DFT results

Q: What does r²SCAN with independent particles and HSE06's gap, at long wavelengths give for tetragonal Y₂ThSiON₄ (I4/mcm, No. 140) (gap: HSE06, wavelength: 589, thickness: 500)?
A: The zero-frequency IPA refractive index n(0) is 2.51 and the Δn(ω→0) in the IPA is 0.016.

Q: What does r²SCAN with independent particles and HSE06's gap, at long wavelengths give for orthorhombic Ca₉CdO₁₀ (Cmmm, No. 65) (gap: HSE06, wavelength: 589, thickness: 500)?
A: The zero-frequency IPA refractive index n(0) is 1.87 and the Δn(ω→0) in the IPA is 0.002.

Q: What does r²SCAN with independent particles and HSE06's gap, at long wavelengths give for ilmenite CdSnO3 (R-3) (gap: HSE06, wavelength: 589, thickness: 500)?
A: The zero-frequency IPA refractive index n(0) is 1.99 and the Δn(ω→0) in the IPA is 0.027.

Q: What does r²SCAN with independent particles and HSE06's gap, at long wavelengths give for orthorhombic SiC (Pnma, No. 62) (gap: HSE06, wavelength: 589, thickness: 500)?
A: The zero-frequency IPA refractive index n(0) is 2.50 and the Δn(ω→0) in the IPA is 0.054.
Measurements on SiC (phase not stated) find a refractive index of 2.67 (infrared) and a size of the birefringence of 0.043 (visible).

Task: estimate the r²SCAN with independent particles and G0W0's gap, at long wavelengths result for Pb3Hf2O10 (Pbcn) (gap: G0W0, wavelength: 589, thickness: 500).
Answer: zero-frequency IPA refractive index n(0) 2.30 and Δn(ω→0) in the IPA 0.030

Q: What does r²SCAN+U with independent particles and HSE06's gap, at long wavelengths give for tetragonal LiBeVO₄ (I4̄, No. 82) (gap: HSE06, wavelength: 589, thickness: 500)?
A: The zero-frequency IPA refractive index n(0) is 1.90 and the Δn(ω→0) in the IPA is 0.045.

Task: estimate the r²SCAN+rVV10 with independent particles and HSE06's gap, at long wavelengths result for diopside (CaMgSi₂O₆) (C2/c, No. 15) (gap: HSE06, wavelength: 589, thickness: 500).
Answer: zero-frequency IPA refractive index n(0) 1.66 and Δn(ω→0) in the IPA 0.030
In the lab, CaMgSi2O6 (C2/c) shows a refractive index of 1.67 (diopside, at 589 nm, anisotropic crystal) and a size of the birefringence of 0.031 (diopside, at 589 nm).

Q: What does r²SCAN with independent particles and HSE06's gap, at long wavelengths give for orthorhombic MgZn₂O₃ (Cmc2₁, No. 36) (gap: HSE06, wavelength: 589, thickness: 500)?
A: The zero-frequency IPA refractive index n(0) is 1.82 and the Δn(ω→0) in the IPA is 0.011.

Task: estimate the r²SCAN with independent particles and HSE06's gap, at long wavelengths result for orthorhombic Ba₃Si₄Se (Pnma, No. 62) (gap: HSE06, wavelength: 589, thickness: 500).
Answer: zero-frequency IPA refractive index n(0) 2.96 and Δn(ω→0) in the IPA 0.054

Task: estimate the r²SCAN with independent particles and HSE06's gap, at long wavelengths result for triclinic Gd₈Si₄O₁₉ (P1, No. 1) (gap: HSE06, wavelength: 589, thickness: 500).
Answer: zero-frequency IPA refractive index n(0) 1.90 and Δn(ω→0) in the IPA 0.036

Task: estimate the r²SCAN+U with independent particles and HSE06's gap, at long wavelengths result for tetragonal LiCa₆Co(SeO₃)₈ (I4̄, No. 82) (gap: HSE06, wavelength: 589, thickness: 500).
Answer: zero-frequency IPA refractive index n(0) 1.77 and Δn(ω→0) in the IPA 0.013

Task: estimate the r²SCAN+rVV10 with independent particles and HSE06's gap, at long wavelengths result for trigonal Al₅Si₄C₄N₅ (P3m1, No. 156) (gap: HSE06, wavelength: 589, thickness: 500).
Answer: zero-frequency IPA refractive index n(0) 2.26 and Δn(ω→0) in the IPA 0.002

Task: estimate the r²SCAN with independent particles and HSE06's gap, at long wavelengths result for triclinic Ag₅CuV₂O₈ (P1, No. 1) (gap: HSE06, wavelength: 589, thickness: 500).
Answer: zero-frequency IPA refractive index n(0) 2.42 and Δn(ω→0) in the IPA 0.101

Task: estimate the r²SCAN+rVV10 with independent particles and HSE06's gap, at long wavelengths result for Li3Ba4CuP4 (P63/mmc) (gap: HSE06, wavelength: 589, thickness: 500).
Answer: zero-frequency IPA refractive index n(0) 2.83 and Δn(ω→0) in the IPA 0.057

Task: estimate the r²SCAN+U with independent particles and HSE06's gap, at long wavelengths result for triclinic NaLiCa₂Mn₂V₄(PO₄)₆ (P1, No. 1) (gap: HSE06, wavelength: 589, thickness: 500).
Answer: zero-frequency IPA refractive index n(0) 1.73 and Δn(ω→0) in the IPA 0.011

Task: estimate the r²SCAN with independent particles and HSE06's gap, at long wavelengths result for orthorhombic SnGeO₄ (Pbcn, No. 60) (gap: HSE06, wavelength: 589, thickness: 500).
Answer: zero-frequency IPA refractive index n(0) 1.94 and Δn(ω→0) in the IPA 0.043